DFT results

compound; space group; theory; result
intermetallic Y2Pd2In; Immm; DFT (r2SCAN); "shortest Pd–Pd distance 2.66 angstrom; NN Pd–In separation 2.78 angstrom; NN Y–Pd separation 2.92 angstrom"
Ni9Si4B2; I-42m; DFT (r2SCAN); "shortest B–B distance 2.06 angstrom; NN Ni–B separation 2.15 angstrom; NN Ni–Si separation 2.23 angstrom"
Zr2CTe; P63/mmc; DFT (r2SCAN); "NN Zr–C separation 2.37 angstrom; NN Zr–Te separation 2.97 angstrom"
zirconium tantalum silicide (ZrTa3Si2); Fmm2; DFT (r2SCAN); "shortest Si–Si distance 2.56 angstrom; NN Ta–Si separation 2.65 angstrom; NN Zr–Si separation 2.70 angstrom"
TbYGeBr2; P3m1; r²SCAN+rVV10; "NN Tb–Ge separation 2.86 angstrom; NN Y–Ge separation 2.86 angstrom; NN Y–Br separation 2.95 angstrom; NN Tb–Br separation 2.96 angstrom"
HoPSe2S2; P-1; r²SCAN+rVV10; "NN P–S separation 2.00 angstrom; NN P–Se separation 2.22 angstrom; NN Ho–S separation 2.70 angstrom"
KBr2Cl6; C2/c; r²SCAN+rVV10; "shortest Cl–Cl distance 2.07 angstrom; NN Br–Cl separation 2.33 angstrom; NN K–Cl separation 3.09 angstrom"
scandium gallium fluoride (ScGaF6); Fm-3m; DFT (r2SCAN); "NN Ga–F separation 1.88 angstrom; NN Sc–F separation 2.01 angstrom"
cesium promethium vanadium oxide (Cs3PmV2O8); P-3m1; DFT (r2SCAN); "NN V–O separation 1.66 angstrom; NN Pm–O separation 2.35 angstrom; NN Cs–O separation 2.91 angstrom"
TiRhPdGe; I-4m2; DFT (r2SCAN); "NN Rh–Ge separation 2.72 angstrom; NN Ti–Pd separation 2.72 angstrom; NN Ti–Rh separation 2.72 angstrom"
europium lutetium selenide (EuLu2Se4); Pnma; r²SCAN+rVV10; "NN Lu–Se separation 2.74 angstrom; NN Eu–Se separation 3.12 angstrom"
C10H16Cl6; C2/c; r²SCAN+rVV10; "NN C–H separation 1.09 angstrom; NN C–Cl separation 1.80 angstrom"
sodium yttrium protactinium sulfide (Na2Y2PaS6); C2/m; r²SCAN+rVV10; "NN Pa–S separation 2.72 angstrom; NN Y–S separation 2.73 angstrom; NN Na–S separation 2.90 angstrom"
intermetallic MnNi4Zn; P-1; DFT (r2SCAN); "shortest Ni–Ni distance 2.42 angstrom; NN Mn–Ni separation 2.44 angstrom; shortest Zn–Zn distance 2.48 angstrom"
Sr4Pd2Bi5; P2/m; r²SCAN+rVV10; "NN Pd–Bi separation 2.71 angstrom; shortest Bi–Bi distance 3.15 angstrom; NN Sr–Pd separation 3.38 angstrom"
copper chromium titanium sulfide (Cu2CrTi3S8); R-3m; DFT (r2SCAN); "NN Cu–S separation 2.24 angstrom; NN Cr–S separation 2.42 angstrom; NN Ti–S separation 2.44 angstrom"
zirconium platinum selenide (Zr6PtSe2); P-62m; DFT (r2SCAN); "NN Zr–Pt separation 2.68 angstrom; NN Zr–Se separation 2.84 angstrom"
Ca2Ni3Rh; R-3m; DFT (r2SCAN); "shortest Ni–Ni distance 2.52 angstrom; NN Ni–Rh separation 2.58 angstrom; NN Ca–Rh separation 2.96 angstrom"
vanadium tungsten antimonide (VWSb); I4/mmm; r²SCAN+rVV10; "NN V–W separation 2.64 angstrom; NN V–Sb separation 2.81 angstrom"
intermetallic Zr2ZnAl; I4/mmm; DFT (r2SCAN); "NN Zr–Al separation 2.95 angstrom; NN Zr–Zn separation 2.95 angstrom"
calcium zinc molybdenum nitride (Ca2ZnMoN4); Pmn2_1; DFT (r2SCAN); "NN Mo–N separation 1.83 angstrom; NN Zn–N separation 2.01 angstrom; NN Ca–N separation 2.29 angstrom"
Ag4In5Ga; C2/m; DFT (r2SCAN); "NN Ag–Ga separation 2.76 angstrom; NN Ag–In separation 2.88 angstrom"
lead cobalt fluoride (PbCoF4); I4_1/a; r²SCAN+U; "NN Co–F separation 1.95 angstrom; NN Pb–F separation 2.52 angstrom"
Ba3LaAu4; Pm; DFT (r2SCAN); "shortest Au–Au distance 3.09 angstrom; NN La–Au separation 3.15 angstrom; NN Ba–Au separation 3.25 angstrom"